We ran r²SCAN on Fe3GaSe2 (P63/mmc) and found that its bulk modulus B is 42 GPa.
We ran r²SCAN on Ca2Eu(BO3)2 (C2/c) and found that its bulk modulus B is 93 GPa.
We ran r2SCAN+D4 on HfSiTe (P-3m1) and found that its bulk modulus B is 47 GPa.
We ran r²SCAN on GdMgAlO4 (Pmc2_1) and found that its bulk modulus B is 184 GPa.
When RbKCuTaSe4 (F222) is calculated with r2SCAN+rVV10, the bulk modulus B is 22 GPa.
We ran r²SCAN on Bi2MgO6 (Pnma) and found that its bulk modulus B is 49 GPa.
When Th2PO2 (P-3m1) is calculated with r²SCAN, the bulk modulus B is 138 GPa.
When SnGe9 (I-4) is calculated with r²SCAN, the bulk modulus B is 67 GPa.
When Ba4AgSc2O7Br2 (I4mm) is calculated with r2SCAN+rVV10, the bulk modulus B is 72 GPa.
We ran r2SCAN+rVV10 on Cs2PtZn (P-3m1) and found that its bulk modulus B is 22 GPa.
We ran r²SCAN on Ta4CrSi3 (I4/mcm) and found that its bulk modulus B is 206 GPa.
When MgC2 (P42/mnm) is calculated with r2SCAN+rVV10, the bulk modulus B is 85 GPa.
We ran r²SCAN on ZrZnGa22As24 (I-4m2) and found that its bulk modulus B is 71 GPa.
When Ta12Ag6N5 (C2/m) is calculated with PBEsol, the bulk modulus B is 204 GPa.
When Ca3Be2As2S2 (R-3m) is calculated with r2SCAN+rVV10, the bulk modulus B is 70 GPa.
When La4Ga2O (I4/mmm) is calculated with r²SCAN, the bulk modulus B is 59 GPa.
We ran r2SCAN+U on Ca2Fe2O5 (Cmc2_1) and found that its bulk modulus B is 145 GPa.
We ran r²SCAN on Fe8Ga (C2/m) and found that its bulk modulus B is 174 GPa.
When LiCu3ZnSi2S7 (Cc) is calculated with r²SCAN, the bulk modulus B is 73 GPa.
We ran r²SCAN on Cd4SeS3 (R-3m) and found that its bulk modulus B is 79 GPa.
We ran r²SCAN on V4C3N (R-3m) and found that its bulk modulus B is 322 GPa.
When Ni4AuGa3 (Cmmm) is calculated with r²SCAN, the bulk modulus B is 178 GPa.
When TaHg2Ga (P4/mmm) is calculated with r²SCAN, the bulk modulus B is 128 GPa.
When ReRuAlSi2 (I4mm) is calculated with r²SCAN, the bulk modulus B is 233 GPa.